An O atom (bonded to 4 In; 3.89 Å from the defect) at an O vacancy (charge +2; the missing O was bonded to 3 In and 1 Ga; nearest metals In at 2.2 Å, Ga at 2.2 Å, In at 2.3 Å, In at 2.5 Å and In at 3.3 Å) in In-Ga-O in the amorphous phase (In:Ga at. ratio 3:1) was studied in r2SCAN (remark: such values missed their lab check; a learned potential made the glass; the structure isn't a minimum in HSE06), where its ¹⁷O quadrupolar coupling constant C_Q equals -1.62 MHz and its electric-field-gradient (EFG) asymmetry η equals 0.72.

Within r2SCAN ΔSCF on r2SCAN+rVV10 geometries, a C atom (in a molecule with no bond to the surface; bonded to 3 H and C; C-C 1.50 Å; one of 2 alike) of intact adsorbed (2,4-dimethylpentadienyl)(ethylcyclopentadienyl)ruthenium on a-SiO2 (4.1 OH/nm²) (surface coverage 0.69 nm⁻²) (remark: not checked against measurements; one small patch, and a learned potential made the glass; the surface is metastable, as it has a lower form) is found to have a core-level C 1s binding-energy shift (relative to C bonded to 3 H and C in gaseous Ru(EtCp)(dmpd), C-C 1.50 Å) of 0.08 eV, an initial-state part of the C 1s shift (relative to C bonded to 3 H and C in gaseous Ru(EtCp)(dmpd), C-C 1.50 Å) of 0.56 eV and a final-state (screening) part of the C 1s shift (relative to C bonded to 3 H and C in gaseous Ru(EtCp)(dmpd), C-C 1.50 Å) of -0.48 eV.

the gas-phase reaction NbH2F3 + H2 → NbH3F2 + HF was studied in transition-state theory with Eckart tunneling on ωB97M-V//ωB97X-D3(BJ) (remark: this method missed its lab check on rates), where its log10 of the bimolecular rate constant in cm³/(molecule·s) at 100 °C (high-pressure limit) equals -28.9, its log10 of the bimolecular rate constant in cm³/(molecule·s) at 200 °C (high-pressure limit) equals -25.3, its log10 of the bimolecular rate constant in cm³/(molecule·s) at 300 °C (high-pressure limit) equals -23.0 and its log10 of the bimolecular rate constant in cm³/(molecule·s) at 400 °C (high-pressure limit) equals -21.3.

An O atom (bonded to 1 In and 2 Ga at 1.86 to 2.20 Å) in amorphous In-Ga-Zn-O (In:Ga:Zn = 2:3:1) (defect-free, melt-quenched sample 6) was studied in HSE06 on r2SCAN geometries (remark: such values missed their lab check; a learned potential made the glass), where its ¹⁷O quadrupolar coupling constant C_Q equals 6.04 MHz.

Within DD-PBE0, Cl interstitial in amorphous In-Ga-Zn-O (In:Ga:Zn = 5:1:3) (remark: a learned potential made the glass; not checked against measurements; a lower hop is often missed; one hop doesn't show how mobile it is) is found to have a standard deviation over sites of the lowest single-hop barrier for Cl migration, charge -1 of 0.82 eV.

the Sn-O bond-breaking step in wet etching of a tin-oxo resist by aqueous NH3 (cluster model Sn(CH3)(OH)2-OSn(OH)2CH3) (plus 3 explicit H2O, etchant conc. 1 M, route beginning with attachment of the incoming group to the metal) was studied in r2SCAN-D4/SMD//B3LYP-D4 (remark: this method missed its lab check; includes the metal's uptake of water; the metal may hold too few waters; forms with a further bridge, which can be much lower, were left out), where its reactant-complex free energy at 25 °C, referenced to the free reactants equals -26.2 kJ mol⁻¹, its Gibbs free energy of the first transition state (Sn-N bond formation) relative to the separated reactants at 25 °C equals 2.0 kJ mol⁻¹, its Gibbs free energy change from the separated reactants to the bond-intact intermediate bearing a new non-water ligand on the metal center at 25 °C equals -39.2 kJ mol⁻¹, its Gibbs free energy of TS2 (Sn–O bond cleavage) relative to the separated reactants at 25 °C equals -16.2 kJ mol⁻¹ and its ΔGPC relative to isolated reactants (T = 25 °C) equals -23.2 kJ mol⁻¹.

a ferroelectric o-phase (Pca21) ZrO2 (111) layer between two grounded Ru (0001) contacts (6 cation planes thick, hcp Ru strained to fit the film, abrupt single-domain model, polarization counted from cubic fluorite, with 1/2 O added for each outermost cation at its top interface, polarized toward the top interface) was studied in r2SCAN+rVV10 (remark: not checked against measurements), where its out-of-plane internal field E_int in the film (positive if parallel to the polarization) equals 3.6 MV/cm.

the H interstitial near the amorphous Al2O3/bixbyite In2O3(001) interface (at a depth of 2.3 Å inside bixbyite In2O3 measured from interface 1, with 1 O bond(s) in the +1 charge state and 2 In bond(s) in the -1 charge state) was studied in r2SCAN (remark: one site in one model; its depth differs with its charge; the same calculation in HSE06 missed its lab check), where its effective correlation energy U for defect charge q = 0 equals -3.52 eV.

A Fe substitutional on Mg in MgO (charge -1, spin 3/2, about D2h symmetry, nucleus: Mg with 6 O at 2.00 to 2.11 Å, 4.22 Å from the atom with the most spin, mean of 4 alike) was studied in DD-PBE0 on HSE06 geometries (remark: the isotropic part lacks core polarization), where its ²⁵Mg isotropic hyperfine coupling constant equals -0.67 MHz and its anisotropic ²⁵Mg hyperfine coupling constant b (A∥ = a + 2b) equals -0.10 MHz.

Within HSE06, a C vacancy near the interface of nitrided SiO2 on the polar faces of 4H-SiC (1.3 Å into the 4H-SiC from interface 1, the Si face, (0001), of 4H-SiC against nitrided SiO2, at a site bonded to 4 Si) (remark: one site in one model) is found to have a total spin magnetization in charge state 0 of 0.00 μ_B and a smallest Si-Si interatomic distance across the vacant site (charge state 0) of 2.51 Å.

The band of the Si-N stretch of N bonded to two C and Si (mixed with the symmetric N-C stretch of CH3 bonded to N; one mode per cell) at the reacting site after the step SiMe3(NMe2) → SiMe3* + NMe2* on bare (0001) surface of β-Si3N4 (1.5 nm² per periodic cell) was studied in PBEsol (remark: the product may have lower forms), where its ⟨d⟩ of the stretching bonds equals 1.710 Å.

Within transition-state theory on RPBE with r2SCAN+rVV10's prefactor, a single Ti adatom at a close-packed step of Ir(100) (remark: the same calculation in r2SCAN+rVV10 missed its lab check on barriers) is found to have a terrace diffusion hop rate per path at 25 °C of 0.0026 s⁻¹, a terrace diffusion hop rate per path at 100 °C of 2.8 s⁻¹, a terrace diffusion hop rate per path at 250 °C of 8300 s⁻¹ and a terrace diffusion hop rate per path at 400 °C of 690000 s⁻¹.

Within rev-vdW-DF2, an ordered monolayer of the amine C6H7N (R-NH2 → RNH2*, R = phenyl) on unmodified gold (111) (areal density 4.58 nm⁻², 2-molecule supercell) (remark: without the herringbone reconstruction; no molecule is bonded to the surface) is found to have an average number of bonds anchoring the adsorbate to the surface of 0.0 per molecule.

Ta(NtBu)(NEt2)3 adsorbed on Si0.5Ge0.5(100)-(2×1), with one Cl on each dimer atom (molecular adsorption, coverage 0.41 nm⁻²) was studied in rev-vdW-DF2//r2SCAN+rVV10 (remark: not checked against measurements; the gap nearly closes, so it's sensitive to the cell and method; one random arrangement of the alloy), where its E_ads (negative for stable adsorption) equals -0.64 eV.

Within ωB97M-V//ωB97X-D3(BJ), the gas-phase dissociation PdH(hfac)⁻ → PdH + hfac⁻ (hfac: hexafluoroacetylacetonato) (remark: not checked against measurements) is found to have a dissociation energy at 0 K of 1.29 eV.

Within HISS, an N dangling bond bonded to three Ga, close to the interface of SiO2 on polar GaN faces (0.9 Å into the GaN from interface 2, the N face, (000-1), of GaN against SiO2, total charge 0, reaction: N-H → bare N + H on a nearby anion) (remark: one path at one site in one model; not checked against measurements) is found to have an ETS − EIS of 1.23 eV.

Within harmonic transition-state theory on r2SCAN+rVV10//rev-vdW-DF2, AlI4(ads) → AlI3(ads) + I(ads) on Al-terminated Al3Ti(110) (remark: the same calculation in rev-vdW-DF2 missed its lab check on barriers; a pose with a barely broken bond is lower) is found to have a log10(k1/s⁻¹), forward step, T = 200 °C of 6.5, a log10(k1/s⁻¹), forward step, T = 300 °C of 7.5 and a log10(k1/s⁻¹), forward step, T = 400 °C of 8.3.

Within r2SCAN+rVV10, a C atom (bonded to H and 2 C) of intact adsorbed Pt(MeCp)Me3 on O(2×2)/Ru(0001) surface with hcp-site O at 1/4 ML coverage (surface coverage 0.99 nm⁻²) (remark: partly dissociated, with a bond stretched by over 18%) is found to have a height along the surface normal, measured from the adsorbate-free slab's topmost heavy atom of 2.6 Å.

Within HISS, O interstitial in amorphous In-Ga-O (In:Ga = 1:2) (averaged across sites) (remark: a learned potential made the glass; not checked against measurements; it may sooner change its charge at some sites; a lower hop is often missed) is found to have a lowest single-hop barrier (charge -2, the spare oxide ion moves on) of 1.16 eV.

Within r2SCAN+rVV10, the etch step Cl2(g) → Cl (on a further Ge) + Cl (on a further Ge), with the surface's Ge-Ge and Ge-Ge parted, and Ge-H formed (the first reaction of Cl2 near the Ge-Ge back bond of (*Ge)2GeCl2; once the site has reacted with 1 HCl) on Ge(111):H (1 H per top Ge) (A_cell = 1.25 nm²) (remark: this method missed its lab check on barriers; a lower path may exist; another bond may react more easily) is found to have an activation energy Ea with respect to the adsorbed reactant state of 0.58 eV, a transition-state energy relative to the separated reactants of 0.27 eV, a backward activation energy Ea,b of 1.25 eV and an overall energy barrier (largest rise from any state to a later one) of 0.58 eV.

Within PBEsol on r2SCAN+rVV10 geometries, a zero-bias junction of FE Hf0.5Zr0.5O2(001) (Pca2_1) with Hf-terminated HfN(111) on both sides (8 cation planes thick, ordered alloy, rock-salt HfN strained to fit the film, abrupt single-domain model, polarization counted from cubic fluorite, polarized from bottom to top, with one O moved from the film's outermost layer into the electrode at the bottom interface, one per 79 Å², neutral cell) (remark: the same calculation in r2SCAN+rVV10 missed its lab check; the electrode is strained by up to 5.3%; the film became distorted at an interface) is found to have an energy to transfer that O atom into the electrode of 6.62 eV.

the reaction Ti(CH3CH(CH3)O)2* → Ti(CH3CH(CH3)O)(CH3C(CH3)O)* + H* on Si/Ti-terminated C54-TiSi2(131) (axes a < b < c) was studied in harmonic transition-state theory on RPBE//rev-vdW-DF2 (remark: the barrier may be too low, as DFT didn't follow the whole path), where its log10(k1/s⁻¹), forward step, T = 200 °C equals 2.1, its log10(k1/s⁻¹), forward step, T = 300 °C equals 3.9, its log10(k1/s⁻¹), forward step, T = 400 °C equals 5.2 and its log10 of the reverse reaction rate per site in s⁻¹ at unit coverages and 300 °C equals 7.8.

A F substitutional on O complexed with a Si substitutional on La in hexagonal La2O3 (P-3m1) (charge +1, spin 1/2, on the O site with 6 La at a mean 2.73 Å, about C1 symmetry, nucleus: F with 5 La at 2.55 to 2.89 Å, part of the defect, 2.73 Å from the atom with the most spin) was studied in HSE06 (remark: this charge is never the stable one; the cell is far too small for this state; in a test radical the isotropic part was over 25% off the all-electron value), where its ¹⁹F isotropic hfc constant equals 2.35 MHz and its anisotropic ¹⁹F hyperfine constant b (A∥ = a + 2b) equals -0.43 MHz.

the reaction Co(CO)3(NO)* → Co(CO)3* + NO* on Co/Si-terminated CoSi(100) precovered with 20.5 Co per nm² (1.17 nm² cell) was studied in harmonic transition-state theory on r2SCAN+rVV10//rev-vdW-DF2 (remark: the same calculation in rev-vdW-DF2 missed its lab check on clean surfaces' barriers; the energy of spin polarization is rev-vdW-DF2's; an adsorbed state may be short-lived; it may split as it lands; the slab's lower magnetic state isn't used; may be too fast, as any rise to the separated fragments isn't counted), where its log10(k1/s⁻¹), forward step, T = 200 °C equals 11.6, its log10(k1/s⁻¹), forward step, T = 300 °C equals 12.0 and its log10(k1/s⁻¹), forward step, T = 400 °C equals 12.3.

Within PBEsol ΔSCF on r2SCAN+rVV10 geometries, an O atom (in C6H19N3OTa; bonded to H and Ta, and to Hf of the surface; donating an H bond to O) of the adsorbed product of the step O-Ta(NMe2)4* + H2O → O-Ta(NMe2)3(OH)* + HNMe2 (earlier: Ta(NMe2)5 binds at O-H and loses NMe2 as HNMe2) on hydroxylated monoclinic HfO2(-111) surface (2.3 terminal OH/nm², 2.3 bridging OH/nm²) (surface coverage 0.76 nm⁻²) (remark: not checked against measurements; the product may have lower forms) is found to have a ΔBE(O 1s) vs. gas-phase H2O (reference O bonded to 2 H) of -3.42 eV.

A Mg substitutional on Al complexed with an Y substitutional on Al in α-Al2O3 (charge 0, spin 1/2, about C1 symmetry, nucleus: O with 2 Al at 1.85 to 1.92 Å, 1 Mg at 2.00 Å and 1 Y at 2.11 Å, 2.22 Å from the atom with the most spin) was studied in HSE06, where its isotropic ¹⁷O hyperfine constant A_iso equals -60.9 MHz, its anisotropic ¹⁷O hyperfine coupling constant b (A∥ = a + 2b) equals -48.5 MHz, its ¹⁷O quadrupole coupling constant equals -4.79 MHz, its EFG asymmetry (Vxx − Vyy)/Vzz equals 0.88, its net unpaired spin inside the atomic Voronoi polyhedron equals 0.288 electrons and its net s-electron spin within the atom's projector augmented-wave sphere equals 0.009 electrons.

Within optB88-vdW on rev-vdW-DF2 geometries, an ordered monolayer of the phosphonic acid C11H25O3P (R-PO(OH)2 → RPO3H* + ½ H2, R = undecyl) on unmodified silver (111) (areal density 3.47 nm⁻², 1-molecule supercell) (remark: not checked against measurements) is found to have an average reaction energy per adsorbate (uncoated surface and gas as reference, negative = favourable) of -2.39 eV.

Within HSE06, O_i near the a-HfO2/a-In2O3 interface (2.9 Å into the amorphous In2O3 from interface 2, bonded to 1 Hf + 2 In at charge +1, bonded to 4 In at charge -2, Fermi level at the VBM of amorphous In2O3, against O2 molecules) (remark: one site in one model; its depth differs with its charge; not checked against measurements) is found to have a defect formation energy in charge state -1 of 3.37 eV.

Within r2SCAN, an O atom (bonded to 3 Ga at 1.84 to 1.98 Å) (the lower in coupling of 2 such) in amorphous Ga2O3 (defect-free, melt-quenched sample 5) (remark: such values missed their lab check; a learned potential made the glass) is found to have a ¹⁷O quadrupolar coupling constant C_Q of 4.77 MHz and an electric-field-gradient (EFG) asymmetry η of 0.67.

A Ga substitutional on Sn in inverse spinel SnZn2O4 (P4_122) was studied in DD-RSH-CAM (remark: the host's gap may be too wide; this method missed its lab check), where its ε(+1/-1) − Ev equals 2.03 eV and its Ec − ε(+1/-1) equals 2.75 eV.

Within PBEsol on r2SCAN geometries, the recoil ejection of AlCl from the surface of (110) surface of aluminum, initially bare, with 4.4 chlorine atoms added per square nanometer (kick along the outward normal to the group fragment of 1 Al and 1 Cl as a whole with ligands that it shared with its neighbours, which has 7 Al-Al, 1 Al-Cl and 1 Cl-Al bonds to the surface and whose Al lies 2.12 Å below the highest atom, 0.90 nm² cell at 0 K) (remark: the same calculation in r2SCAN missed its lab check on differences between elements' cohesive energies) is found to have a frozen-atom removal energy (to take neutral fragment of 1 Al and 1 Cl far away with every atom frozen) of 3.03 eV.

Within LAK with a full core hole on r2SCAN geometries, an O atom (neighbours Ga at 1.89 Å (which has 4 O), Zn at 2.00 Å (4 O), In at 2.15 Å (5 O), Zn at 2.16 Å (3 O); 2.4 Å from the defect) at an O vacancy (charge 0; the missing O was bonded to 1 Ga and 3 Zn; nearest metals Zn at 1.5 Å, Ga at 2.2 Å, Zn at 2.4 Å, Zn at 2.6 Å and Ga at 3.1 Å) in amorphous In-Ga-Zn-O (In:Ga:Zn = 1:3:6) (1 eV broadening, energies calibrated against the measured ZnO peak) (remark: such values missed their lab check; a learned potential made the glass; it may ionize in a larger cell) is found to have an onset energy of the oxygen K-edge NEXAFS spectrum at the 0.25 Mb level of 531.39 eV, a centroid energy of the O K-edge absorption spectrum between 528 and 548 eV of 538.48 eV, an energy of the 1st of 2 peaks in the oxygen K-edge X-ray absorption spectrum of 534.1 eV and a hν at the 2nd of 2 O K-edge absorption maxima of 542.2 eV.